Compound	Symmetry	System	Method	Remark	Quadrupole coupling eQVzz/h of ¹¹⁵In [MHz]	Net spin on the atom (in its Voronoi cell) [electrons]
bixbyite In2O3	Ia-3	vacancy of In next to a vacancy of O, charge 0, spin 1/2, on the In site with 6 O at a mean 2.19 Å, about C1 symmetry, nucleus: In with 6 O at 2.11 to 2.22 Å, 4.66 Å from the atom with the most spin	PBEsol on HSE06 geometries	this charge is never the stable one	177	0.001
InGaZnO4	P2/m, No. 10	zinc–zinc defect pair (ZnGa–ZnGa), Ga and Zn ordered in rows, charge 0, spin 1, about C2h symmetry, nucleus: In with 6 O at 2.16 to 2.21 Å, 3.27 Å from the atom with the most spin, mean of 2 alike	r2SCAN on HSE06 geometries	-	173	-0.002